H abstraction from NH3* forming NH2* and H* on Mo(110) functionalized with 2.3 acac per nm² (1.75 nm² cell, acac: acetylacetonate) was studied in harmonic transition-state theory on rev-vdW-DF2 (remark: this method missed its lab check on clean surfaces' barriers; the layer has a lower arrangement that the search missed), where its log10 of the forward rate constant in s⁻¹ (200 °C) equals 6.2, its log10 of the forward rate constant in s⁻¹ (300 °C) equals 7.4 and its log10 of the forward rate constant in s⁻¹ (400 °C) equals 8.2.

Within rev-vdW-DF2//r²SCAN+rVV10, the removal of one surface atom as AsCl3(g) on Cl adsorbed on clean In0.5Ga0.5As(110), coverage 12.3 nm⁻² (1.46 nm² cell) (remark: not checked against measurements; a rebuilt layer, which a real surface needn't reach; an upper bound; the alloy is an ordered stand-in) is found to have a removal energy (at the easiest site found, with any ligands taken from the surface) of 2.38 eV.